Calculated properties

iron beryllium silicide FeBeSi [I4mm]; r²SCAN + spin-orbit coupling; spin splitting of the valence band: 23 meV; SOC-induced conduction-band spin splitting: 4 meV
Ba-Ni-Zn compound BaNiZn$_{11}$ [C2/m]; r2SCAN meta-GGA; shortest Ni–Zn bond length: 2.49 angstrom; nearest-neighbour Zn–Zn distance: 2.49 angstrom; shortest Ba–Zn bond length: 3.28 angstrom
calcium yttrium gold telluride CaYAuTe$_3$ [Cmcm]; HSE06 hybrid DFT; computed band gap: 1.19 eV
chromium manganese gallium carbide CrMn$_2$GaC [P4/mmm]; r2SCAN meta-GGA; largest sphere-integrated spin magnetic moment: 2.95 Bohr magnetons; energy difference E$_{non}$-AM − E$_{AM}$ between the most stable non-altermagnetic and altermagnetic orders: -171 meV per magnetic atom
sodium scandium plutonium selenide Na$_3$ScPu$_2$Se$_6$ [C2/m]; r²SCAN+rVV10; V$_{zz}$(Sc): -0.192 ×10²¹ V/m²; Sc-site field-gradient asymmetry parameter: 0.40; Sc NQCC (absolute value): 1.02 MHz; frequency of the uppermost Sc NQR line: 0.215 MHz
K2TlRhCl6 [R-3]; r²SCAN+rVV10; energy separation ΔE to the next valence band: 0.10 eV
strontium tin fluoride SrSnF$_6$ [R-3]; HSE06 hybrid DFT; computed smallest direct band-gap energy E$_g$,dir: 7.66 eV; computed band-gap energy (incl. SOC): 7.61 eV; computed minimum vertical band gap in the presence of SOC: 7.64 eV
Fr$_2$AgSbI$_6$ [Fm-3m], 121Sb Mössbauer spectrum; r²SCAN+rVV10; Sb isomer shift δ (vs. InSb): -7.81 mm/s; Mössbauer quadrupole coupling of antimony: 0.00 mm/s